Calculated properties

- the aqueous oxidation of the Si-Si bond of SiH2(SiH3)-SiH3 (a cluster model of silicon) by HO2⁻, 4 further explicit waters, etchant at 1 mol/L, an alternative to the lowest path found, multistep oxidation: ωB97M-V/C-PCM//B3LYP-D4 (remark: this method missed its lab check) ΔG‡ at 25 °C (maximum rise in G from the reactants or any prior minimum) 56.7 kJ mol⁻¹
- α-cristobalite SiO2(101) with 2.4 OSiMe3 and 2.4 OH per nm², Cl atom (in Cl2OS; bonded to S; Cl-S 2.43 Å) of reacted SOCl2 (turned into CH3Cl2OS (with CH3 from the slab, on Si)), coverage 0.61 per nm²: PBEsol ΔSCF on r2SCAN+rVV10 geometries (remark: not checked against measurements; one of several forms of this termination; other products may be lower) ΔBE(Cl 2p3/2) vs. Cl bonded to S in SOCl$_2$(g) -4.34 eV
- polar orthorhombic (Pca21) Hf0.5Zr0.5O2 with Ce on 12.5% of the cation sites, clamped to the polar phase's (001) plane at +2% biaxial strain, in its own lowest orientation, one quasi-random Hf14Zr14Ce4O64 cell: r2SCAN+rVV10 (remark: not checked against measurements) energy referenced to the polar Pca21 film -12.7 meV per formula unit
- Ge:V (Fd-3m, [V] = 6.8×10²⁰ cm⁻³, 1.56% of Ge sites), non-SOC calculation, ordered array of neutral impurities, host at its undoped r2SCAN lattice constants, conduction band edge defined at L: HSE06 on r2SCAN geometries (remark: not checked against measurements; unreliable, as the coarse k-mesh may polarize the carriers falsely) magnetic moment per impurity atom 2.99 μ_B, local spin moment m_V 2.24 μ_B, local magnetic moment on the neighbors of V -0.12 μ_B
- hydroxylated w-ZnO(0001) with a bridging OH coverage of 5.6 nm⁻², Zn atom (bonded to 2 C, and to O and 2 Zn of the surface) of intact adsorbed ZnEt2, at a coverage of 0.92/nm²: r2SCAN ΔSCF on r2SCAN+rVV10 geometries (remark: its lab check passed, but had no case like this; the slab has an unscreened polarization field; the slab's own field lowers the top's lines by roughly 0.2 eV against the substrate's; at best metastable, as a reacted form is lower; a bond of the surface opens) E$_B$(Zn 2p3/2) − E$_B$(substrate Zn 2p3/2) 1.12 eV, initial-state term of ΔE$_B$(Zn 2p3/2) relative to the substrate line 1.60 eV
- gaseous BMe2(O2CH), name: (formato)dimethylborane: binary-encounter-Bethe (BEB) theory on G0W0 levels//ωB97X-D3(BJ) (remark: not checked against measurements) total electron-impact ionization cross section at 100 eV 12.9 Å², total electron-impact ionization cross section at 200 eV 10.5 Å², total electron-impact ionization cross section at 500 eV 6.33 Å², total electron-impact ionization cross section at 1000 eV 3.88 Å²
- hydroxylated monoclinic ZrO2(-111), with 4.5 bridging OH per nm², surface Zr atom (bonded to 8 O; 1.9 Å below the adsorbate-free surface's top heavy atom) beside intact adsorbed SiMe3(OEt), coverage 0.75 per nm²: PBEsol ΔSCF on r2SCAN+rVV10 geometries (remark: its lab check passed, but had no case like this; its calibration, in a metal, may not carry over; a bond of the surface opens; less sure for a transition metal in a compound) Zr 3d5/2 BE (vs. E$_{vac}$ of the adsorbate-free surface, one-point calibration to experiment) 185.92 eV
- anatase titania, nitrogen-on-oxygen substitution, M$_{tot}$ = 0 μ_B at q = +1, M$_{tot}$ = 1 μ_B at q = 0, metastable state at q = +1: r²SCAN (remark: one charge is never the lowest (negative U); a lower electronic state was found; such values missed their lab check) Franck–Condon relaxation energy in charge state +1 after a vertical transition from charge state 0 0.54 eV, Huang-Rhys parameter for charge state +1, from the relaxed geometry of charge state 0 11, effective vibrational quantum ħΩ at charge +1 along the generalized coordinate Q between charge states +1 and 0 35 meV, Franck–Condon relaxation energy in charge state 0 after a vertical transition from charge state +1 0.74 eV, Huang-Rhys parameter for charge state 0, from the relaxed geometry of charge state +1 14, effective vibrational quantum ħΩ at charge 0 along the generalized coordinate Q between charge states +1 and 0 43 meV
- perovskite SrHfO$_3$:Zn,Nb (1 Zn_Hf + 2 Nb_Hf per 8 f.u.), lowest-energy arrangement found, stress-free, space group P$\bar{1}$, pseudocubic axes with a ≤ b ≤ c, single domain at 0 K, clamped strain: DFT-LDA (remark: the same calculation in r2SCAN+rVV10 missed its lab check) smallest principal component of the static permittivity tensor 32.0, second-largest principal static dielectric constant 34.6, static dielectric constant κ along the highest-permittivity principal axis 41.9
- atomic H adsorbed on Al/Ni-terminated NiAl(110) precovered with 3.0 Me-amd per nm², 1.64 nm² cell, Me-amd: N,N'-dimethylacetamidinate: r2SCAN+rVV10//rev-vdW-DF2 (remark: the same calculation in rev-vdW-DF2 missed its lab check on clean surfaces; the clean surface's cell may differ in width) ΔΔE_ads vs. clean surface (positive = weaker binding) -0.14 eV
- Si(111), with one CH3 on each top Si atom, etch step (*Si)3Si(CH3) + HF(g) → (*Si)2SiF(CH3) + *SiH (HF breaking the Si-Si back bond), 1.15 nm² cell: HSE06-D3(BJ)//r2SCAN+rVV10 (remark: not checked against measurements) reaction energy from separated reactants to product at the most favorable site found 0.17 eV
- cubic PtAl$_2$ (platinum dialuminide) (Fm$\bar{3}$m, cubic), cubic fluorite, compressed along [111] with the remaining strain components free to relax: r²SCAN (remark: past the first instability in r2SCAN) compressive load per unit instantaneous area at 8% axial shortening 11.9 GPa, compressive load per unit instantaneous area at 10% axial shortening 14.9 GPa, compressive load per unit instantaneous area at 12% axial shortening 18.1 GPa, compressive load per unit instantaneous area at 14% axial shortening 21.2 GPa, compressive load per unit instantaneous area at 16% axial shortening 24.2 GPa, compressive load per unit instantaneous area at 18% axial shortening 27.1 GPa
- bare W(110), surface W atom (bonded to 10 W, and to 2 C of the adsorbate; 0.1 Å above the adsorbate-free surface's top heavy atom; one of 2 alike) beside intact adsorbed Pt(MeCp)Me3, coverage 0.88 per nm²: r2SCAN ΔSCF on r2SCAN+rVV10 geometries (remark: its lab check passed, but had no case like this; partly dissociated, with a bond stretched by over 18%; at best metastable, as a reacted form is lower) W 4f7/2 core-level binding energy relative to E$_F$ (calibrated against one experimental peak) 31.16 eV, E$_B$(W 4f7/2) − E$_B$(substrate W 4f7/2) -0.23 eV, initial-state term of ΔE$_B$(W 4f7/2) relative to the substrate line -0.10 eV, screening component of the substrate-referenced tungsten 4f7/2 binding-energy shift -0.13 eV
- antipolar orthorhombic (Pbca) ZrO$_2$ co-doped with 12.5 cat.% Sc and 6.25 cat.% Mo, fully relaxed, single Zr$_{26}$Sc$_4$Mo$_2$O$_{64}$ SQS: r2SCAN+rVV10 effective coordination number of O 3.3, average bond length l$_{av}$ of O 2.122 angstrom
- an O vacancy with added 2 H near the interface of amorphous ZrO2 on amorphous Al2O3, 0.1 Å into the amorphous Al2O3 from interface 1: r²SCAN (remark: one site in one model; the passivant doesn't stay bonded at the defect; this method missed its lab check) bond length O-H (q = +4) 1.002 angstrom, harmonic O–H stretching wavenumber in charge state +4 3038 1/cm, anharmonic O–H stretch-mode frequency at charge state +4 2666 1/cm, harmonic O–²H stretching frequency, charge state +4 2212 1/cm, anharmonic O-D stretching frequency, charge state +4 2019 1/cm
- amorphous In-Ga mixed oxide with a molar In-to-Ga ratio of 3:1, O atom (bonded to 3 In; 2.70 Å from the defect) at an O vacancy holding one H (charge -1; as H on metal; the missing O was bonded to 4 In; nearest metals In at 1.7 Å, In at 2.3 Å, In at 2.4 Å, In at 2.7 Å and In at 3.2 Å): r²SCAN (remark: not checked against measurements; a learned potential made the glass; it may ionize in a larger cell; metals trap two of the electrons, and in HSE06 such forms are almost never as stable as charge +1; without the cell's charged background, about 0.2 eV higher per unit of positive charge; with the core hole its sign may differ) O 1s BE shift (initial state only) vs. mean O BE of the defect-free film -0.34 eV, initial-state O 1s core-level shift (CLS) from the same atom's binding energy in the pristine structure 0.11 eV
- unfunctionalized GaN(10$\bar{1}$0), ordered monolayer of the thiol C7H8S (R-SH → RS* + H*, R = benzyl, H* on a surface anion), coverage 4.06 molecules nm⁻², 2 per surface cell: rev-vdW-DF2 (remark: this kind of calculation missed its lab check; such changes were mostly too negative) ΔΦ (vacuum level shift, no band bending) -0.91 eV
- amorphous-phase Nb$_2$O$_5$, reaction Nb-O + NH3 → Nb-NH2 + H-O of one molecule with one Nb-O bond, at a typical 2.01 Å bond making Nb–O–Nb angles of 105° and 124°, target Nb bonded to 5 O, leaving O to 3 Nb: rev-vdW-DF2 on r2SCAN+rVV10 geometries (remark: barely checked against measurements; a learned potential made the glass; other bonds change too; probably about 0.2 eV too low, to judge by coupled cluster on molecules; the search is unsure in glasses with a metal) barrier height ΔE‡ relative to the infinitely separated molecule and glass 1.83 eV
- single Cl-for-O substitution in an amorphous oxide with cation composition In:Ga:Zn = 1:3:2: r²SCAN (remark: a learned potential made the glass; not checked against measurements; a lower hop is often missed; one hop doesn't show how mobile it is) σ(E$_a$) over sites, lowest single hop of Cl, q = +1 0.65 eV
- monoclinic hafnium dioxide (P2$_1$/c, monoclinic), barium–hydrogen complex (Ba$_{\mathrm{Hf}}$–H$_{\mathrm{i}}$), charge 0, spin 1/2, about C1 symmetry, nucleus: O with 3 Hf at 2.00 to 2.88 Å, 1 O at 2.04 Å and 1 Ba at 2.44 Å, 2.04 Å from the atom with the most spin: HSE (remark: this charge is never the stable one) oxygen-17 hyperfine interaction tensor eigenvalue closest to zero 3.29 MHz, ¹⁷O principal hyperfine coupling constant (middle by magnitude) 4.95 MHz, principal component of A(¹⁷O) with the largest absolute value -212 MHz, core contribution to the ¹⁷O Fermi contact term 61.7 MHz
- γ-InSe (R3m), interstitial Ag: HSE06 + a hydrogenic model with r2SCAN's band mass (remark: a lower state may be missing; less sure for a partly filled d or f shell; this method missed its lab check) donor level (+1/0) above E$_v$ 1.13 eV, donor ionization energy (+1/0) 0.02 eV
- N_i near the a-HfO$_2$/a-InGaZn$_4$O$_7$ interface, 0.6 Å into the amorphous HfO2 from interface 2, bonded to 3 O at charge +5, bonded to 1 Hf + 1 In + 1 O + 1 Zn at charge -1: HSE (remark: one site in one model; a metastable level; includes a wider rearrangement of the stack; the defect moves or rebonds away from this site; not converged with the cell's size; this method missed its lab check; includes rebonding) vertical charge transition level above the VBM of amorphous InGaZn$_4$O$_7$ (charge -1 → 0) 0.92 eV, E$_{rel}$ (q: -1 → 0, after the vertical transition) 1.52 eV, configuration coordinate displacement ΔQ for the 0/-1 transition 23.5 amu^½ Å
- atomic N on the Al-terminated γ-TiAl(110) surface, indices of the four-atom cell, 1.5 N atoms/nm², most stable site: rev-vdW-DF2 ν$_{min}$(N) (lowest of 3 modes, fixed host) 444 1/cm, vibrational wavenumber of N in the frozen host (intermediate mode of three) 468 1/cm, largest of the three nitrogen vibration frequencies in the rigid-lattice approximation 514 1/cm
- amorphous Ga-Zn mixed oxide with a molar Ga-to-Zn ratio of 1:1, Zn atom (bonded to 4 O at 1.92 to 2.03 Å), quenched, defect-free, sample ID 6: r²SCAN (remark: such values missed their lab check; a learned potential made the glass) ⁶⁷Zn C_Q 24.6 MHz, electric field gradient asymmetry parameter 0.19